Within DFT (r2SCAN), an extra Cl atom in amorphous Ru70Ta30 (in one cell, at the highest saddle of the easiest endless path, with nearby atoms Ru 2.29, Ru 2.37, Ta 2.38, Ta 2.42, Ru 2.48, Ru 2.68, Ta 3.01 Å away) (remark: a learned potential made the glass) is found to have an imaginary vibrational frequency of Cl in the fixed host, lowest of three modes of 83 cm^-1, a Cl vibrational frequency (host atoms fixed, middle of three modes) of 265 cm^-1 and an ω_max of the three Cl vibrational modes in the frozen-host approximation of 357 cm^-1.
An iodine interstitial in Al1 Ni1 in Pm-3m (most stable site, I takes a site of Al and pushes that atom out, I next to 9 Ni and 6 Al, one Al atom moved from its own site to a site of Ni, host Ni displaced off the lattice sites, I taken from I2 gas) was studied in DFT (r2SCAN) (remark: not checked against measurements; the lowest interstitial has a host atom off its site, which may take a high barrier to reach; the small cell strains the interstitial, raising its energy), where its solution energy without ZPE correction equals 10.01 eV and its dissolution energy including zero-point vibrational energy equals 10.02 eV.
An In atom (bonded to 6 O at 2.03 to 2.52 Å) in amorphous indium zinc oxide with an atomic In:Zn ratio of 5:1 (defect-free, quenched sample 6) was studied in DFT (r2SCAN) (remark: such values missed their lab check, which had only other elements; a learned potential made the glass), where its ¹¹⁵In quadrupolar coupling constant C_Q equals -175 MHz and its asymmetry parameter of the nuclear quadrupole interaction equals 0.42.
Within LAK with a full core hole on r2SCAN geometries, an O atom (neighbours Ga at 1.81 Å (which has 4 O), Zn at 2.00 Å (4 O), In at 2.11 Å (5 O)) in amorphous In-Ga-Zn oxide (In:Ga:Zn = 2:1:2) (defect-free, quenched sample 6, 1 eV broadening, energy scale calibrated to ZnO's measured peak) (remark: such values missed their lab check; a learned potential made the glass) is found to have an O K-edge XANES onset energy at σ = 0.25 Mb of 532.09 eV, a normalized first moment of the O K-edge XAS spectrum over 528–548 eV of 538.23 eV, an O K-edge NEXAFS peak position (1st of 3) of 534.6 eV, an O K-edge absorption peak energy (2nd of 3 peaks) of 536.3 eV and an O K-edge absorption peak energy (3rd of 3 peaks) of 544.9 eV.
Within DFT (PBEsol), a-Ru36Al24N40 (melt-quenched) (remark: some light atoms bonded to each other; its elements have begun to separate, so it may depend on the cell's size; a learned potential made the glass) is found to have a typical distance from each Al atom to its closest Al neighbor of 2.67 Å, a characteristic distance from Al to its nearest Ru neighbour of 2.86 Å, a characteristic distance from Al to its nearest N neighbour of 1.84 Å, a typical distance from each Ru atom to its closest Ru neighbor of 2.55 Å, a characteristic distance from Ru to its nearest N neighbour of 1.96 Å and a typical distance from each N atom to its closest N neighbor of 2.71 Å.
SiH2Cl2 adsorbed on fluorinated bixbyite In2O3(111), with 10.1 F per nm² (coverage 0.56 per nm², reacted: split into SiH2FCl (with F from the surface, unbound) and Cl (on In), 1 Si-Cl bond opened) was studied in ωB97M-V//r2SCAN+rVV10 (remark: not checked against measurements; one of several forms of this termination; other products may be lower), where its reactive chemisorption energy, gas-phase reference (negative = exothermic) equals -1.54 eV.
Mo(111) with one Mo atom 5.2 Å below the surface replaced by S was studied in rev-vdW-DF2, where its height h of S above the top atoms of the bare surface equals -5.37 Å, its off-site relaxation distance of sulfur equals 0.30 Å, its shortest S–Mo distance equals 2.48 Å, its QTAIM charge of S equals -0.93 e and its Δr_max (host atoms) equals 0.08 Å.
A lanthanum dopant on a titanium site in rhombohedral BaTiO3 (with the pure elements as reservoirs) was studied in hybrid DFT (HSE06) (remark: a hybrid suits this metal reservoir poorly; not checked against measurements), where its formation energy in the +1 charge state with the Fermi level at the valence band maximum equals 2.58 eV.
Within binary-encounter-Bethe (BEB) theory on G0W0 levels//ωB97X-D3(BJ), gaseous TeCl(OiPr) (name: chloro(isopropoxo)tellurium) (remark: this method missed its lab check) is found to have a total electron ionization (EI) cross-section maximum of 19.0 Å².
the aqueous cleavage of the Ti-O bond of Ti(OH)3-OTi(OH)3 (a cluster model of TiO2) by water (no further explicit waters, etchant at 1 mol/L, hydrolysis) was studied in PBE0-D3(BJ)/SMD//B3LYP-D4 (remark: this method missed its lab check; the change with temperature is unreliable; the metal has fewer neighbors than in many solids, so may react far more easily than its film; the metal may hold too few waters; ωB97M-V's barriers on metals are below measured ones; forms with a further bridge, which can be much lower, were left out), where its log10 of the reaction rate per bond in 1/s from the Eyring equation for pure water at 80 °C equals 5.0 and its log10 of the reaction rate per bond in 1/s from the Eyring equation for pure water at 160 °C equals 5.5.
Within r2SCAN+rVV10, the etch step (*Ge)(*GeF)GeF2 + Cl2(g) → (*Ge)GeClF2 + *GeClF (Cl2 breaking the Ge-Ge chain bond; once the site has reacted with 1 F2) on (110) surface of germanium with one F atop every top-layer Ge atom (1.36 nm² cell) is found to have a zero-point vibrational energy correction to the reaction energy, separated reactants to product of 0.05 eV.
diffusion of the interstitial H along the coincidence interface of RuAl(110) with O-terminated α-quartz SiO2(0001) (matched at 10:6 surface cells, rotated by 0°, SiO2 strained by 1.1% and -1%) was studied in RPBE (remark: the same calculation in r2SCAN missed its lab check; an idealized interface; some host atoms leave their sites in the lowest form; not relaxed in its magnetic state; the interface was relaxed in a higher electronic state), where its segregation energy of the defect from the RuAl lattice interior (negative = trapped at the boundary) equals -1.05 eV.
Within HISS, bismuth at a substitutional site complexed with a nitrogen interstitial in diamond cubic Si (net spin 0 μB at charge +2 and 1 μB at charge +1) (remark: this method missed its lab check) is found to have a (2+/+) thermodynamic transition level above the valence band edge of 0.31 eV and a (2+/+) thermodynamic transition level below the conduction band edge of 1.11 eV.
Within rev-vdW-DF2, the fragmentation SiH3N(CH3)2(a) → N(CH3)2(a) + SiH3(a) on (210)-oriented HfSi with silicon termination (axis convention b < c < a) (remark: this method missed its lab check) is found to have a barrier height from the adsorbed reactant to the transition state of 0.57 eV and an E_TS − E(gas-phase reactant) of -1.22 eV.
Within DFT (r2SCAN), an O atom (bonded to 3 In; to 3 In and 1 Ga without the defect; 1.93 Å from the defect) at an O vacancy (charge +2; the missing O was bonded to 2 In and 1 Ga; nearest metals Ga at 2.1 Å, In at 2.2 Å, In at 2.3 Å, In at 3.1 Å and Zn at 3.4 Å) in amorphous indium gallium zinc oxide with an atomic ratio of In:Ga:Zn = 3:1:1 (remark: such values missed their lab check; a learned potential made the glass) is found to have a nuclear quadrupole coupling constant C_Q of ¹⁷O of 5.06 MHz and an asymmetry parameter of the nuclear quadrupole interaction of 0.17.
Within r2SCAN on HSE06 geometries, a lutetium dopant on a hafnium site complexed with an yttrium dopant on a hafnium site in monoclinic HfO2 in P21/c (charge -1, spin 1/2, about C1 symmetry, nucleus: Lu with 7 O at 2.16 to 2.29 Å, part of the defect, 2.24 Å from the atom with the most spin) (remark: this charge is never the stable one; the isotropic part lacks core polarization) is found to have an isotropic hyperfine constant a_iso of lutetium-175 of -20.8 MHz and an anisotropic ¹⁷⁵Lu hyperfine constant b (A∥ = a + 2b) of 2.89 MHz.
An O atom (bonded to 2 In and 1 Ga; 3.47 Å from the defect) at interstitial H (charge -1; as a hydroxyl; nearest metals Ga at 2.5 Å, In at 2.7 Å, In at 2.9 Å, In at 2.9 Å and In at 2.9 Å) in amorphous In-Ga-Zn oxide (In:Ga:Zn = 10:1:1) was studied in LAK on r2SCAN geometries (remark: such values missed their lab check; a learned potential made the glass; metals trap two of the electrons, and in HSE06 such forms are almost never as stable as charge +1), where its nuclear quadrupole coupling constant C_Q of ¹⁷O equals 3.48 MHz.
Within DFT (r2SCAN), vacancy-mediated migration of scandium in C2 Si1 Ti3 in P63/mmc (on Si's site, paired with a vacancy of Si) (remark: not checked against measurements; activation energies built on it missed their lab check) is found to have a migration energy in the (001) plane of 1.02 eV and a highest transition-state energy among the impurity hops, referenced to the ground-state impurity–vacancy complex of 1.02 eV.
Within DD-r2SCAN, a calcium dopant on a gallium site complexed with a gallium monovacancy in β-Ga2O3 (on the Ga site with 4 O neighbours at a mean 1.84 Å and the Ga site with 6 O neighbours at a mean 2.00 Å, net spin 2 μB at charge +2 and 1 μB at charge +1, in a metastable form at charge +2 and +1) (remark: one charge is never the lowest (negative U); the same atoms are lower as another defect; may be a broken-symmetry spin state) is found to have a ΔQ (+2/+1) of 2.53 amu^½ Å and a max. atomic displacement, +2/+1 of 0.23 Å.
Within transition-state theory on PBEsol, a single Ti adatom at a B step (with a triangular microfacet) of Rh(111) (remark: the same calculation in r2SCAN+rVV10 missed its lab check on barriers) is found to have a hopping rate per path for step descent at 25 °C of 0.073 s⁻¹, a hopping rate per path for step descent at 100 °C of 39 s⁻¹, a hopping rate per path for step descent at 250 °C of 49000 s⁻¹ and a hopping rate per path for step descent at 400 °C of 2.6e+06 s⁻¹.
Within harmonic transition-state theory on r2SCAN+rVV10//rev-vdW-DF2, the reaction Ti(N(CH3)2)3(Cp)* → Ti(cyclo[CCHCHCHCH])(N(CH3)2)3* + H* on Si-terminated TiSi(210) (axes b < c < a) (remark: the same calculation in rev-vdW-DF2 missed its lab check on barriers; an adsorbate's ring lies on the surface, and has nearly left its metal; the barrier may be too low, as DFT didn't follow the whole path) is found to have a log10 of the reverse reaction rate per site in s⁻¹ at unit coverages and 300 °C of -1.2.
an adsorbed Au monomer on ML 1T-SnS2 was studied in r2SCAN+rVV10 (remark: this method missed its lab check on metal adatoms; may depend on the cell and k-mesh), where its adatom adsorption energy, E_ads = E(slab+atom) − E(slab) − E(atom) equals -1.916 eV.
Within hybrid DFT (HSE06), a germanium dopant on an aluminum site complexed with a silicon dopant on an aluminum site in alpha-Al2O3 in R-3c (charge -1, spin 1/2, about C3 symmetry, nucleus: Al with 6 O at 1.87 to 2.07 Å, 2.87 Å from the atom with the most spin) (remark: this charge is never the stable one; the isotropic part lacks core polarization) is found to have an a_iso(²⁷Al) of 40.0 MHz and a b(²⁷Al) = (A_∥ − A_iso)/2 of 5.59 MHz.
Selenium on the arsenic sublattice at the As-core 30° Shockley partial dislocation in As1 Ga1 in F-43m (Burgers vector 1/6⟨112⟩, line along ⟨110⟩, glide plane (111), core structure: glide set, with its core atoms paired along the line, one defect per 16.0 Å of line) was studied in DFT (r2SCAN) (remark: this method missed its lab check in Si; includes the potential of a charged line, which depends on the cell), where its binding energy to the dislocation (positive = attractive) for a mid-gap Fermi level, charge state -1 at the core and +1 in the bulk equals 0.70 eV and its segregation energy to the dislocation for charge state +1, sign chosen so that positive means attraction equals -0.03 eV.